crystal & space group & case & functional & remark & substitution energy [eV] \\
\hline
AlCo$_{2}$Si$_{2}$ & P$\bar{3}$m1 & Ir atom occupying an Al lattice site, sublattice concentration 1/6 & PET-OMAD-S (machine-learned potential) & - & 1.9 \\
ferroelectric NbLiO$_{3}$ & R3c & Se atom occupying an O lattice site, sublattice concentration 1/24 & r2SCAN & - & 5.3 \\
Zr2AuAl2 & P4/mbm & Pd substituting for Au, 1 in 8 & N12 & doubtful: it includes the strain energy of another functional's geometry & -0.4 \\
In2AlPSb2 & I-4m2 & Pb substituting for Al, 1 in 5 & LDA & doubtful & 1.0 \\
Sn$_{2}$PtLa & P2$_{1}$/m & Zr atom occupying a La lattice site (15-fold site), sublattice concentration 1/8 & vdW-DF-cx & doubtful: it includes the strain energy of another functional's geometry & 1.7 \\
3R-AlCuO$_{2}$ & - & Pd atom occupying an Al lattice site, sublattice concentration 1/13 & HSE06 & doubtful: it includes the strain energy of another functional's geometry & 7.9 \\
PtTaS$_{2}$Se$_{2}$ & P3m1 & Fe atom occupying a Ta lattice site, sublattice concentration 1/4 & rVV10 & - & 1.5 \\
CsPO$_{2}$H$_{2}$ & Pnma & Si atom occupying a P lattice site, sublattice concentration 1/8 & r2SCAN+rVV10 & - & 2.3 \\
ordered In$_{0.375}$Ga$_{0.375}$Al$_{0.25}$P & P222 & Zn atom occupying an Al lattice site, sublattice concentration 1/4 & PBEsol & - & 1.3 \\
RhInF$_{6}$ & R$\bar{3}$ & Co atom occupying a Rh lattice site, sublattice concentration 1/4 & PBEsol & - & -1.0 \\
c-Zr$_{3}$N$_{4}$ & I$\bar{4}$3d & Pb atom occupying a Zr lattice site, sublattice concentration 1/12 & PET-OMAD-S+D3(BJ) (machine-learned potential) & - & 7.9 \\
Al$_{3}$Au$_{4}$La$_{2}$Si & P$\bar{4}$m2 & Pd atom occupying an Au lattice site (site 1 of 3), sublattice concentration 1/16 & WC & doubtful: it includes the strain energy of another functional's geometry & -0.2 \\
SnZrBa$_{2}$O$_{6}$ & I4/mmm & H atom occupying an O lattice site, sublattice concentration 1/18 & r2SCAN & - & 5.9 \\
W10GeSi5 & C2 & Al substituting for Si (next to 2 Ge and 8 W), 1 in 10 & PET-OMAD-S (machine-learned potential) & - & 0.5 \\
ordered Hf$_{0.5}$Zr$_{1.5}$TaN$_{3}$ & Cm & S atom occupying a N lattice site (next to 2 Hf, 2 Ta and 2 Zr), sublattice concentration 1/18 & r2SCAN & doubtful & 2.7 \\
chalcopyrite SnZnSb$_{2}$ & - & Na atom occupying a Zn lattice site, sublattice concentration 1/8 & SevenNet-l3i5 (machine-learned potential) & - & 0.1 \\